Simulation summary

Compound & Space group & Functional & Result \\
\hline
CsLiPuBr5 & C2/c & r²SCAN+U & Pu-projected spin moment magnitude from a calculation with spin-orbit coupling 4.66 μB; spin contribution to the total magnetic moment with SOC 4.86 μB per formula unit \\
La5InSn2 & I4/mcm & r²SCAN & La-projected spin moment magnitude from a calculation with spin-orbit coupling 0.15 μB; spin contribution to the total magnetic moment with SOC 1.83 μB per formula unit \\